Calculations on C6H4Br2O2Te in Pc (on the lattice of C6H4Br2O2Se) with HSE06+D3 yield an average nearest-neighbor distance of 1.363 Å and a mean bond length between the Te site and its 2 nearest neighbours of 2.054 Å.

Calculations on C₂H₁₈CdN₂O₁₂S₂ in P1̄ (+1.6% biaxial (001) strain at constant perpendicular cell length) with HSE06+D3 yield an average nearest-neighbor distance of 1.177 Å, a shortest O–neighbor distance in the first coordination shell of 0.979 Å and a maximum first-shell bond length around oxygen of 1.482 Å.

With r2SCAN+D3(BJ), we obtain for bismuth sulfide (Bi₄S₃) in R3̄m (in the unit cell of Sb₄S₃) an average nearest-neighbor distance of 2.813 Å and a mean radius of the first coordination shell around the bismuth site of 2.868 Å.

With HSE06, we obtain for B₅AlN₄P₂ in R3 (+1% biaxial (0001) strain at constant perpendicular cell length) an average nearest-neighbor distance of 1.633 Å, a shortest B–neighbor distance in the first coordination shell of 1.479 Å and a maximum first-shell bond length around boron of 1.699 Å.